Within r²SCAN, Ca2CuF8 (C2/m, no. 12) (remark: has imaginary modes) is found to have a most imaginary phonon frequency of -49 cm-1.